C-type Y2O3, Ni on the Y site, charge 0, spin 1/2, on the Y site with 6 O at a mean 2.28 Å, about Ci symmetry, nucleus: Y with 6 O at 2.24 to 2.34 Å, 3.4 Å from the atom with the most spin, mean of 2 alike
functional: HSE06
remark: hardly checked against measurements for such a metal; the isotropic part lacks core polarization
principal ⁸⁹Y hyperfine value (smallest in size): -0.66 MHz
principal ⁸⁹Y hyperfine value (middle in size): -1.05 MHz
principal ⁸⁹Y hyperfine value (largest in size): -1.39 MHz